Calculated properties

potassium sodium chromium oxide KNa2CrO4 (No. 121), (100) face, 8.6 Å slab | DFT-PBEsol | net moment: 0.1 μB per atom